Q: What does r²SCAN on HSE06 geometries give for the Ru interstitial (Ru_i) in monoclinic hafnium oxide (charge -1, spin 1/2, about C1 symmetry, nucleus: Ru with 4 O at 2.04 to 2.28 Å and 5 Hf at 2.59 to 2.76 Å, part of the defect and with the most spin) (remark: transition-metal guests' couplings missed their lab check; this charge is never the stable one; the orbital term is left out, and may be large)?
A: The ¹⁰¹Ru isotropic hyperfine constant is -104 MHz and the axial component b of the ¹⁰¹Ru hyperfine tensor (A∥ = A_iso + 2b) is -20.6 MHz.

Task: estimate the HSE06 ΔSCF on r²SCAN+rVV10 geometries result for a surface Al atom (bonded to 3 O, and to C of the adsorbate; 0.3 Å above the adsorbate-free surface's top heavy atom) beside reacted CF2 (split into CF (on Al and O) and F (on Al)) on clean α-Al2O3(0001) slab (adsorbed at an areal density of 0.73/nm²) (remark: its lab check passed, but had no case like this; other products may be lower).
Answer: Al 2p3/2 core-level shift with respect to the substrate line 0.34 eV

Task: estimate the r2SCAN result for an O atom (bonded to 4 In at 2.11 to 2.20 Å) in non-crystalline InGaZnO4 formed by cooling at 3 kelvin per picosecond (defect-free quenched configuration #4) (remark: such values missed their lab check; a learned potential made the glass).
Answer: electric quadrupole coupling constant C_Q of the O-17 nucleus -1.39 MHz and electric-field-gradient (EFG) asymmetry η 0.86

Q: What does ωB97M-V//ωB97X-D3(BJ) give for the gas-phase ion-pair formation e⁻ + NbMe4 → NbMe3⁺ + CH3⁻ + e⁻ (remark: not checked against measurements)?
A: The thermochemical threshold at 0 K is 9.26 eV.

Task: estimate the transition-state theory on HSE06-D3(BJ)//r²SCAN+rVV10 with a CCSD(T) cluster correction result for the etch step (*O)SiF3 + H2O(g) → *OH + SiF3(OH)(g) (H2O breaking the last Si-O back bond; once the site has reacted with 1 HF) on SiO2 (amorphous, F coverage 4.1 nm⁻²) (four-coordinate Si site, Si-F = 1.56/1.57/1.57 Å and Si-O = 1.61 Å in the initial state, 1.61 Å bond dissociates, 1.45 nm² periodic cell) (remark: r2SCAN+rVV10 missed its lab check on barriers; one patch of a glass that a learned potential made; one site of one small amorphous model; the surface is metastable, as it has a lower form).
Answer: log10 of the forward rate per vacant site (s⁻¹) from the gas at a reactant partial pressure of 1 Torr and 25 °C -11.8, log10 of the forward rate per vacant site (s⁻¹) from the gas at a reactant partial pressure of 1 Torr and 250 °C -5.9, log10 of the forward rate per vacant site (s⁻¹) from the gas at a reactant partial pressure of 1 Torr and 600 °C -2.6, log10 k (k in s⁻¹, reaction from the adsorbed state, 25 °C) -5.0 and log10 k (k in s⁻¹, reaction from the adsorbed state, 250 °C) 2.3

Q: What does RPBE//rev-vdW-DF2 give for CH4(ads) → CH3(ads) + H(ads) on Ru(0001) at an I precoverage of 5.9 nm⁻² (1.02 nm² of surface per periodic cell)?
A: The reverse reaction barrier with respect to separately adsorbed products is 0.47 eV, the apparent activation energy relative to the gas-phase reactant is 1.36 eV and the transition-state destabilization relative to the clean surface, both energies referenced to the gas (positive = less stable) is 0.28 eV.

Task: estimate the r²SCAN-D4//ωB97X-D3(BJ) result for the gas-phase dissociation AlF2(NH2) → AlF2 + NH2 (remark: not checked against measurements).
Answer: ΔE_diss(0 K) 4.35 eV

Task: estimate the r2SCAN result for the O interstitial adjacent to the H interstitial (O_i–H_i) in alpha-germanium (at the measured lattice, charge +1, C2 symmetry, local vibrational mode: the 2nd highest of 5, a bend or wag of H across its bond to O).
Answer: fraction of the mode's kinetic energy localized on the defect's H atom 0.93, fraction of the mode's kinetic energy localized on the defect's O atom 0.06 and angle of the mode eigenvector to a ⟨111⟩ axis at the defect's hydrogen atom 3 degrees

Task: estimate the r²SCAN (VASP) result for beryllium replacing silver at the intrinsic stacking fault on the (111) plane in cubic silver (Fm-3m) (relative to the bulk site) (remark: not checked against measurements).
Answer: segregation energy in a hexagonally stacked layer 1.2 Å from the fault centre -0.005 eV, segregation energy in a cubic-stacked layer 3.6 Å from the fault centre 0.007 eV, segregation energy in a cubic-stacked layer 5.9 Å from the fault centre 0.003 eV and segregation energy in a cubic-stacked layer 10.7 Å from the fault centre 0.000 eV

Q: What does r2SCAN give for a near-interfacial H_i defect in the SiO2-on-4H-SiC(1-100) structure (2.3 Å into the amorphous SiO2 from interface 1, bonded to 1 O at charge +1, bonded to 1 O at charge -1, Fermi level at the VBM of 4H-SiC, against H2 molecules) (remark: one site in one model; probably a metastable form; the H stays a proton, with its electrons on the stack's own atoms; not checked against measurements)?
A: The defect formation energy in charge state 0 is 0.36 eV and the defect formation energy in charge state -1 is 1.50 eV.

Task: estimate the harmonic transition-state theory on optB88-vdW//rev-vdW-DF2 result for HCOOH(ads) → COOH(ads) + H(ads) on Mo(110) at an O precoverage of 6.2 nm⁻² (1.12 nm² of surface per periodic cell) (remark: the same calculation in rev-vdW-DF2 missed its lab check on clean surfaces' barriers; the barrier may be too high, as the path starts above the reactants' lowest state; the layer rearranges into a higher form than its reference, and a lower one may exist).
Answer: log10 of the reverse reaction rate per site in s⁻¹ at unit coverages and 300 °C 5.4

Q: What does transition-state theory on r²SCAN+rVV10 give for bis(ethylbenzene)molybdenum adsorbed on a full inhibitor layer of acetic acid (bound by AcOH → C2H3O2* + ½ H2; 5.6 per nm²) on pristine TiN(100) (cell footprint 1.78 nm²) (remark: not checked against measurements; with estimated vibrations)?
A: The log10 of the rate constant for non-dissociative desorption in s⁻¹ at 150 °C is 12.7.

Q: What does transition-state theory on ωB97M-V//r²SCAN+rVV10 give for butyl(dimethylamino)dimethylsilane adsorbed on a-Si3N4 with 4.3 NH2/nm² and 4.3 NH/nm² (cell footprint 2.33 nm²) (remark: not checked against measurements; one patch of a glass that a learned potential made; the slab has a lower form)?
A: The Arrhenius activation energy for molecular desorption (250 °C) is 0.85 eV, the log10 of the rate constant for non-dissociative desorption in s⁻¹ at 150 °C is 9.0, the log10 of the rate constant for non-dissociative desorption in s⁻¹ at 250 °C is 11.0 and the log10 of the rate constant for non-dissociative desorption in s⁻¹ at 350 °C is 12.3.

Task: estimate the ωB97M-V//ωB97X-D3(BJ) result for gaseous CH3SiClSiCl2CH3 (remark: not checked against measurements).
Answer: electron affinity (adiabatic) 2.40 eV

Task: estimate the r2SCAN result for an O atom (bonded to 4 In; 3.05 Å from the defect) at an O vacancy holding one H (charge +1; as H on metal; the missing O was bonded to 3 In; nearest metals In at 2.0 Å, In at 2.3 Å, In at 2.4 Å, In at 3.1 Å and In at 3.6 Å) in amorphous oxide with a metal composition of In:Ga:Zn = 10:1:1 (remark: such values missed their lab check; a learned potential made the glass).
Answer: electric quadrupole coupling constant C_Q of the O-17 nucleus 1.58 MHz and electric-field-gradient (EFG) asymmetry η 0.55

Task: estimate the r²SCAN+rVV10 result for AlN (wurtzite), Nd content 16.7% of cation sites (zero pressure, one Al40Nd8N48 SQS) (remark: not checked against measurements).
Answer: a-axis lattice constant 3.237 Å and cell parameter c 5.155 Å

Task: estimate the r²SCAN ΔSCF on r²SCAN+rVV10 geometries result for a C atom (in C9H15Pt; bonded to 3 C and Pt) of the adsorbed product of the step Pt(MeCp)Me3 → C9H15Pt* + H* (Pt(MeCp)Me3 dissociates at a C-H bond of the ring's methyl) on bare Ir(111) (coverage 0.98 per nm²) (remark: its lab check passed, but had no case like this; the product may have lower forms).
Answer: C 1s core-level binding energy relative to EF (calibrated against one experimental peak) 285.06 eV

Task: estimate the harmonic transition-state theory on rev-vdW-DF2 result for scission of CH3F* into CH3* and F* on the (100) face of the δ phase of Ni2Si terminated by Ni (axes b < a < c) (remark: this method missed its lab check on barriers).
Answer: base-10 logarithm of the forward reaction rate constant in s⁻¹ at 200 °C 0.9, base-10 logarithm of the forward reaction rate constant in s⁻¹ at 300 °C 2.8, base-10 logarithm of the forward reaction rate constant in s⁻¹ at 400 °C 4.1, log10 of the reverse reaction rate per site in s⁻¹ at unit coverages and 300 °C -7.8 and base-10 logarithm of the reactive sticking coefficient at 300 °C -9.1

Task: estimate the RPBE + dilute-defect thermodynamics with r²SCAN vibrations result for a vacant Cu site (Va_Cu) in monoclinic CuAl (C2/m) (mult. 4, site sym. m, lowest such form obtained, beta = 125°) (remark: the same calculation in r2SCAN missed its lab check on diffusion in compounds).
Answer: log₁₀ of the thermal-equilibrium defect concentration per lattice site at 400 °C at exact stoichiometry -3.0, log₁₀ of the thermal-equilibrium defect concentration per lattice site at 400 °C for an 0.2 at.% Al excess -2.7 and log₁₀ of the thermal-equilibrium defect concentration per lattice site at 400 °C for an 0.2 at.% Cu excess -3.3

Task: estimate the LAK on r²SCAN geometries result for an In atom (bonded to 5 O at 2.11 to 2.37 Å) in amorphous oxide with a metal composition of In:Ga:Zn = 2:1:1 (defect-free quenched configuration #4) (remark: such values missed their lab check, which had only other elements; a learned potential made the glass).
Answer: nuclear quadrupole interaction constant C_Q(¹¹⁵In) -208 MHz

Q: What does B2GP-PLYP-D3(BJ)//ωB97X-D3(BJ) give for electron-attachment-induced CO loss from gas-phase CoF(CO) giving CoF⁻ (remark: not checked against measurements)?
A: The thermochemical threshold at 0 K is 0.96 eV.

Task: estimate the optB88-vdW//rev-vdW-DF2 result for the bond scission of adsorbed CH2NCH2 that gives CH2N* and CH2* on the Si-terminated (111) surface of NiSi2 (remark: the same calculation in rev-vdW-DF2 missed its lab check).
Answer: activation energy (Ea) relative to the adsorbed reactant state 1.35 eV

Task: estimate the ωB97M-V/C-PCM//B3LYP-D4 with no outer waters result for [Al(H2O)6]³⁺(aq) + Cl⁻(aq) ⇌ [AlCl(H2O)5]²⁺(aq) + H2O (remark: the same calculation in ωB97M-V/SMD missed its lab check).
Answer: log₁₀ K_bind (25 °C) 8.6

Q: What does ωB97M-V/SMD//B3LYP-D4 give for the wet-etch step in which aqueous F⁻ breaks the Si-O bond of the SiO2 cluster model Si(OH)3-OSiH3 (plus 3 explicit H2O, etchant conc. 1 M, proceeding associatively) (remark: this method missed its lab check)?
A: The free energy of activation ΔG_act (25 °C, max. rise from reactants or any prior minimum) is 57.1 kJ mol⁻¹, the log10(k_Eyring/s⁻¹) per bond at 25 °C with 1 mol/L etchant is 2.8 and the log10 of the dilute-limit bimolecular TST rate constant per bond in M⁻¹ s⁻¹ at 25 °C is 2.8.

Task: estimate the B2GP-PLYP-D3(BJ)//ωB97X-D3(BJ) result for the gas-phase dissociative electron attachment e⁻ + GaBr → Ga⁻ + Br (remark: not checked against measurements; an atom's spin-orbit lowering may be too small).
Answer: thermochemical threshold at 0 K 4.01 eV

Task: estimate the r²SCAN + spin-orbit coupling result for orthorhombic Mo2CoB2 (Immm) (remark: not checked against measurements).
Answer: ρ₀λ product along a (constant mean free path approximation) 10.5 ×10⁻¹⁶ Ω m², ρ₀λ product along b (constant mean free path approximation) 8.73 ×10⁻¹⁶ Ω m², resistivity–mean free path product for transport along c, constant-λ approximation 14.0 ×10⁻¹⁶ Ω m² and (ρ₀λ)_avg, average over transport directions, constant mean free path 10.7 ×10⁻¹⁶ Ω m²

Q: What does optB88-vdW//r²SCAN+rVV10 give for the reaction [C2H3O2]* + Mo(PhEt)2 → [C2H3O2]Mo(PhEt)* + PhEt (Mo(PhEt)2 = bis(ethylbenzene)molybdenum) at a full inhibitor layer of acetic acid (bound by AcOH → C2H3O2* + ½ H2; 7.4 per nm²) on clean (110) facet of W (cell footprint 1.48 nm²) (remark: not checked against measurements; from a constrained structure, not a true saddle)?
A: The TS energy relative to separated reactants is 1.11 eV and the activation barrier from the adsorbed state is 2.04 eV.

Task: estimate the HSE06 (partly with r²SCAN force constants) + T-matrix result for Ge incorporated on the B sublattice (Ge_B) in cubic boron nitride (defect charge of +1) (remark: not checked against measurements; the defect's scattering is probably a little low; a weak resonance can come from the cell's size; from a small supercell, whose images affect the defect strongly).
Answer: ν_res for phonon scattering 7.7 THz

Task: estimate the B2GP-PLYP-D3(BJ)//ωB97X-D3(BJ) result for gaseous IrS3⁻ (triplet, anion of: iridium trisulfide) (remark: the singlet is spin-contaminated, so the true gap is probably about twice this).
Answer: electronic energy difference (singlet minus triplet) 0.29 eV

Q: What does r²SCAN+rVV10 with HSE06 band edges give for Sn incorporated on the Se sublattice (Sn_Se) in orthorhombic germanium selenide (remark: a charge may not be stable)?
A: The E_ZPL (hole capture, initial charge -1) is 0.74 eV, the relaxation energy E_rel (hole capture, initial charge -1) is 0.17 eV, the mean energy of the phonons coupled to hole capture by a centre of charge -1 is 16 meV, the lower bound on the electron–phonon coupling strength (Huang–Rhys S) for hole capture at defect charge -1 is 10.5, the ΔEb (classical, nonradiative hole capture, q = -1) is 0.48 eV and the free-to-bound emission linewidth at room temperature (hole capture in charge state -1) is 0.22 eV.

Q: What does PBEsol give for polar orthorhombic (Pca21) ZrO2 with Ca on 3.12% of the cation sites and compensating vacancies on 1.56% of the O sites ((001) film at +3% biaxial strain, one quasi-random Zr31CaO63 cell) (remark: not checked against measurements)?
A: The a-axis lattice constant is 5.417 Å, the b-axis lattice constant is 5.206 Å and the cell parameter c is 5.004 Å.

Task: estimate the ωB97X-D3(BJ) result for gaseous Co(SiH3)(CO)2 (name: dicarbonyl(silyl)cobalt) (remark: a ground state's spin is unsure).
Answer: R_Co–Si 2.386 Å, distance between the central Co atom and a coordinating C atom 1.896 Å, C–Co–C valence angle 104 degrees, smallest C–Co–Si bond angle 101 degrees and max. bond angle C-Co-Si 154 degrees